r2SCAN meta-GGA run on Ca2Mg3Ag [P63/mmc, hexagonal] finished: average Bader charge of Ca = 1.26 e, average Bader charge of Mg = 0.16 e, average Bader charge of Ag = -2.99 e
r2SCAN meta-GGA run on Ba2IrPtZn6 [Fm-3m, cubic] finished: average Bader charge of Ba = 1.30 e, average Bader charge of Ir = -1.42 e, average Bader charge of Pt = -1.46 e, average Bader charge of Zn = 0.05 e
r2SCAN meta-GGA run on Tl2CrHf2S6 [C2/m, monoclinic] finished: average Bader charge of Tl = 0.66 e, average Bader charge of Cr = 1.28 e, average Bader charge of Hf = 2.24 e, average Bader charge of S = -1.18 e
r2SCAN meta-GGA run on Sc4AsSeS2 [P2/m, monoclinic] finished: average Bader charge of Sc = 1.63 e, average Bader charge of As = -1.80 e, average Bader charge of Se = -1.45 e, average Bader charge of S = -1.64 e
r2SCAN+rVV10 run on K2Cd(SeCN)4·2H2O [C2/c] finished: average Bader charge of K = 0.89 e, average Bader charge of Cd = 0.84 e, average Bader charge of C = 0.74 e, average Bader charge of O = -1.25 e, average Bader charge of N = -1.38 e, average Bader charge of H = 0.61 e
r2SCAN+rVV10 run on LaHf4Se8 [R-3m] finished: average Bader charge of La = 1.77 e, average Bader charge of Hf = 1.93 e, average Bader charge of Se = -1.19 e
r2SCAN meta-GGA run on Pb4Pt2Sb2O13 [Imm2, orthorhombic] finished: average Bader charge of Pb = 1.38 e, average Bader charge of Pt = 1.68 e, average Bader charge of Sb = 3.05 e, average Bader charge of O = -1.15 e
r2SCAN meta-GGA run on Ti4CoNi3 [Pmma, orthorhombic] finished: average Bader charge of Ti = 1.30 e, average Bader charge of Co = -1.26 e, average Bader charge of Ni = -1.32 e
r2SCAN+U run on Ca4FeAl5Si6O24(OH)2 [Pm] finished: average Bader charge of Ca = 1.66 e, average Bader charge of Fe = 1.98 e, average Bader charge of Al = 2.60 e, average Bader charge of H = 0.62 e, average Bader charge of Si = 3.32 e, average Bader charge of O = -1.65 e
r2SCAN+U+rVV10 run on RbNaMnI4 [P21/m, monoclinic] finished: average Bader charge of Rb = 0.84 e, average Bader charge of Na = 0.88 e, average Bader charge of Mn = 1.15 e, average Bader charge of I = -0.72 e
r2SCAN+rVV10 run on CaYCuTe3 [Cmcm, orthorhombic] finished: average Bader charge of Ca = 1.49 e, average Bader charge of Y = 1.84 e, average Bader charge of Cu = 0.12 e, average Bader charge of Te = -1.15 e
r2SCAN meta-GGA run on Ba2PdAu3Al4 [P-4m2] finished: average Bader charge of Ba = 1.26 e, average Bader charge of Pd = -1.42 e, average Bader charge of Au = -2.23 e, average Bader charge of Al = 1.39 e
r2SCAN meta-GGA run on BaSn(AsO4)2 [C2/m, monoclinic] finished: average Bader charge of Ba = 1.72 e, average Bader charge of Sn = 2.69 e, average Bader charge of As = 2.84 e, average Bader charge of O = -1.26 e
r2SCAN meta-GGA run on Ag2ZnSnCl6 [R3] finished: average Bader charge of Ag = 0.63 e, average Bader charge of Zn = 1.24 e, average Bader charge of Sn = 1.36 e, average Bader charge of Cl = -0.64 e
r2SCAN meta-GGA run on TlLa(SO4)2 [R-3m, rhombohedral] finished: average Bader charge of Tl = 0.90 e, average Bader charge of La = 2.33 e, average Bader charge of S = 4.07 e, average Bader charge of O = -1.42 e
r2SCAN meta-GGA run on BaPd2P2 [P4/mmm, tetragonal] finished: average Bader charge of Ba = 1.39 e, average Bader charge of Pd = -0.17 e, average Bader charge of P = -0.52 e
r2SCAN+U run on Ra2Cu2CmNbO8 [P4/mmm, tetragonal] finished: average Bader charge of Ra = 1.63 e, average Bader charge of Cu = 1.08 e, average QTAIM charge on Cm = 2.12 e, average Bader charge of Nb = 2.85 e, average Bader charge of O = -1.30 e
r2SCAN+rVV10 run on Ba2AgP [R3m, rhombohedral] finished: average Bader charge of Ba = 1.29 e, average Bader charge of Ag = -0.78 e, average Bader charge of P = -1.80 e
r2SCAN+U run on BaFeRuO6 [P312] finished: average Bader charge of Ba = 1.72 e, average Bader charge of Fe = 1.93 e, average Bader charge of Ru = 2.34 e, average Bader charge of O = -1.00 e
r2SCAN meta-GGA run on BaZn3P3 [Pm-3n, cubic] finished: average Bader charge of Ba = 1.51 e, average Bader charge of Zn = 0.52 e, average Bader charge of P = -1.02 e
r2SCAN meta-GGA run on HfNi6Sn [P4/mmm, tetragonal] finished: average Bader charge of Hf = 1.60 e, average Bader charge of Ni = -0.36 e, average Bader charge of Sn = 0.56 e
r2SCAN meta-GGA run on Ti3O3N2 [Cm, monoclinic] finished: average Bader charge of Ti = 2.22 e, average Bader charge of O = -1.24 e, average Bader charge of N = -1.48 e
r2SCAN meta-GGA run on Ca2Pt3Ga5 [Ibam, orthorhombic] finished: average Bader charge of Ca = 1.43 e, average Bader charge of Pt = -1.34 e, average Bader charge of Ga = 0.23 e
r2SCAN+U+rVV10 run on Rb2CoBr4 [Pnma, orthorhombic] finished: average Bader charge of Rb = 0.86 e, average Bader charge of Co = 1.06 e, average Bader charge of Br = -0.70 e
r2SCAN meta-GGA run on HfS2 [Fd-3m, cubic] finished: average Bader charge of Hf = 2.25 e, average Bader charge of S = -1.13 e
r2SCAN meta-GGA run on Ni5Cu [Cmmm] finished: average Bader charge of Ni = -0.01 e, average Bader charge of Cu = 0.03 e
r2SCAN+rVV10 run on Ba2CaSb2 [Ibam] finished: average Bader charge of Ba = 1.31 e, average Bader charge of Ca = 1.33 e, average Bader charge of Sb = -1.98 e
r2SCAN meta-GGA run on Ba2ScRhO6 [Fm-3m, cubic] finished: average Bader charge of Ba = 1.58 e, average Bader charge of Sc = 2.07 e, average Bader charge of Rh = 1.81 e, average Bader charge of O = -1.17 e
r2SCAN meta-GGA run on BaPd2O4 [I41/a, tetragonal] finished: average Bader charge of Ba = 1.63 e, average Bader charge of Pd = 1.12 e, average Bader charge of O = -0.97 e
r2SCAN+rVV10 run on Tl2PtAs2S6 [P-3, trigonal] finished: average Bader charge of Tl = 0.65 e, average Bader charge of Pt = 0.55 e, average Bader charge of As = 0.81 e, average Bader charge of S = -0.57 e
r2SCAN+rVV10 run on needle-like SrHfSe3 [Pnma] finished: average Bader charge of Sr = 1.53 e, average Bader charge of Hf = 2.11 e, average Bader charge of Se = -1.21 e
r2SCAN+rVV10 run on CsRbPdH2 [R3m, rhombohedral] finished: average Bader charge of Cs = 0.72 e, average Bader charge of Rb = 0.78 e, average Bader charge of Pd = -0.55 e, average Bader charge of H = -0.47 e